Calculated properties

Formula	Symmetry	Theory	Result
Na2TlCrBr6	R3	r2SCAN+U+rVV10	m*_DOS (electrons) 2.2 mₑ; N_c at 300 K 8.1e+19 per cm³; energy offset of the next same-spin conduction band 0.09 eV; separation between E_c↑ and E_c↓ 1.51 eV; hole eff. mass 3.1 mₑ; valence band DOS mass 7.3 mₑ
Ba2Bi2O5	P2_1/c	r²SCAN	m*_DOS (electrons) 0.62 mₑ; N_c at 300 K 1.2e+19 per cm³; CB1–CB2 separation 0.94 eV; hole eff. mass 1.7 mₑ; valence band DOS mass 1.7 mₑ; N_V (300 K) 5.8e+19 per cm³
La4Te3S4	C2/m	r2SCAN+rVV10	m*_DOS (electrons) 1.9 mₑ; N_c at 300 K 6.4e+19 per cm³; CB1–CB2 separation 0.30 eV; hole eff. mass 1.0 mₑ; valence band DOS mass 2.3 mₑ; N_V (300 K) 8.7e+19 per cm³
CsK2MnCl5	I4/mcm	r2SCAN+U+rVV10	m*_DOS (electrons) 9.8 mₑ; N_c at 300 K 7.7e+20 per cm³; energy offset of the next same-spin conduction band 0.02 eV; hole eff. mass 9.3 mₑ; valence band DOS mass 8.0 mₑ; N_V (300 K) 5.7e+20 per cm³
Na2CaMg(PO4)2	P21/c	r²SCAN	m*_DOS (electrons) 0.49 mₑ; N_c at 300 K 8.5e+18 per cm³; CB1–CB2 separation 0.79 eV; hole eff. mass 17 mₑ; valence band DOS mass 21 mₑ; N_V (300 K) 2.4e+21 per cm³
Ho2HfS5	Pnma	r²SCAN	m*_DOS (electrons) 0.74 mₑ; N_c at 300 K 1.6e+19 per cm³; CB1–CB2 separation 0.37 eV; hole eff. mass 0.73 mₑ; valence band DOS mass 0.70 mₑ; N_V (300 K) 1.5e+19 per cm³
TlNdMgCl6	P-31c	r2SCAN+rVV10	m*_DOS (electrons) 2.1 mₑ; N_c at 300 K 7.4e+19 per cm³; CB1–CB2 separation 0.00 eV; hole eff. mass 0.97 mₑ; valence band DOS mass 0.92 mₑ; N_V (300 K) 2.2e+19 per cm³
C14H14Sn	P-1	r2SCAN+rVV10	m*_DOS (electrons) 6.2 mₑ; N_c at 300 K 3.9e+20 per cm³; CB1–CB2 separation 0.03 eV; hole eff. mass 3.4 mₑ; valence band DOS mass 3.2 mₑ; N_V (300 K) 1.4e+20 per cm³